DFT results

compound  symmetry  system  method  result
ordered Ta0.625Nb0.375N  Amm2  -  HSE06  density of states within about 0.4 eV of the Fermi energy 0.122 states/eV per atom; ΔH_mix relative to NbN (P63/mmc) and TaN (P63/mmc) -5.309 meV atom⁻¹
Zr5Sn3C  P6_3/mcm  -  HSE06  density of states within about 0.4 eV of the Fermi energy 0.445 states/eV per atom
Bi5S8  F-43m  P substituting for S (3-fold site), 1 in 16  PBEsol  density of states within about 0.4 eV of the Fermi energy 0.373 states/eV per atom
PtZn3  Pm-3m  substitutional Mn on the Pt site, substitution level 1/8  r2SCAN+rVV10  density of states within about 0.4 eV of the Fermi energy 0.270 states/eV per atom; spin polarization ratio near the Fermi energy -1.63 %; net spin magnetisation per cell 3.487 μ_B; highest spin magnetic moment among all atomic sites 3.713 μ_B
Pt2Pd9Ag  P4/mmm  neutral O in an interstitial position, 24-atom simulation cell  PBEsol  density of states within about 0.4 eV of the Fermi energy 1.384 states/eV per atom
Nb2Ru2Au  P4/mbm  neutral Au vacancy, 30-atom simulation cell  HSE06  density of states within about 0.4 eV of the Fermi energy 0.472 states/eV per atom
Hf3TaS4Se4  Cm  neutral Se vacancy (site 1 of 4), 24-atom simulation cell  SCAN+rVV10  density of states within about 0.4 eV of the Fermi energy 0.348 states/eV per atom
La8Ge5As  I-4  -  BEEF-vdW  density of states within about 0.4 eV of the Fermi energy 0.720 states/eV per atom
WMoRuNi  Pmmm  neutral Ni-on-W antisite, 32-atom cell  r2SCAN+rVV10  density of states within about 0.4 eV of the Fermi energy 0.669 states/eV per atom
Ca3Pd2Au7  C2/m  substitutional Zr on the Ca site (20-fold site), substitution level 1/9  PBEsol  density of states within about 0.4 eV of the Fermi energy 0.461 states/eV per atom
LaNi2SbN  Cmcm  -  LDA  density of states within about 0.4 eV of the Fermi energy 0.701 states/eV per atom
CaCu4As2  R-3m  -  r2SCAN+SOC  density of states within about 0.4 eV of the Fermi energy 0.197 states/eV per atom